First-principles data

When PdNi$_{5}$B$_{2}$ [Immm] is calculated with PBEsol, the calculated energy band gap is 0.00 eV.
Measurements on SnO2 (P42/mnm) find a band gap of 3.5 eV (approximate). When rutile tin(IV) oxide is calculated with PBEsol+D3, the calculated energy band gap is 0.40 eV.
When CrTi$_{2}$HfC$_{2}$N$_{2}$ [Cm] (Cm order with 58% unlike pairs) is calculated with PBEsol, the calculated energy band gap is 0.00 eV.
We ran r2SCAN on Cu$_{7}$Al [Fm$\bar{3}$m] and found that its calculated energy band gap is 0.00 eV.
When CS$_{14}$ [R$\bar{3}$m] (at 3 GPa) is calculated with mBEEF, the calculated energy band gap is 2.80 eV.
We ran HSE06 on Ca$_{3}$Sc$_{3}$Si$_{2}$TaO$_{14}$ [P321] and found that its calculated energy band gap is 6.19 eV.
When MgLi$_{3}$ [Pm$\bar{3}$m] is calculated with MVS, the calculated energy band gap is 0.00 eV.
As measured, GeS3 (amorphous) has an optical gap of 2.73 eV. When GeS3 [P21/m] is calculated with LDA, the calculated energy band gap is 0.19 eV.
When unstrained LuB2C2 (phase not stated) is measured, the band gap is 0 eV (a metal, no gap). We ran r2SCAN on LuB$_{2}$C$_{2}$ [P4/mbm] (+1.5% shear strain between [110] and [001]) and found that its calculated energy band gap is 0.00 eV.
When ordered InP$_{0.2}$As$_{0.8}$ [I$\bar{4}$] (at 3 GPa) is calculated with HSE06, the calculated energy band gap is 0.84 eV.
When BaYLiTe$_{3}$ [P2$_{1}$/m] is calculated with HSE06, the calculated energy band gap is 1.57 eV.
We ran evGW0@r²SCAN on InSiO$_{3}$ [P$\bar{3}$1m] (-3% uniaxial strain along [1-100], other dimensions held) and found that its calculated energy band gap is 4.70 eV.
When C$_{4}$N$_{5}$S$_{3}$ [P$\bar{1}$] (at 4.5 GPa) is calculated with PBEsol+D3, the calculated energy band gap is 0.00 eV.
When Mg$_{2}$RuH$_{6}$ [Fm$\bar{3}$m] (+2% uniaxial strain along [111]) is calculated with HSE06, the calculated energy band gap is 4.54 eV.
When Mg$_{3}$Cd$_{2}$ZnTe$_{6}$ [P$\bar{4}$m2] (+1% uniaxial strain along [001]) is calculated with HSE12s, the calculated energy band gap is 2.38 eV.
When ordered GaTe$_{0.5}$S$_{0.5}$ [R3m] is calculated with sX-LDA, the calculated energy band gap is 1.08 eV.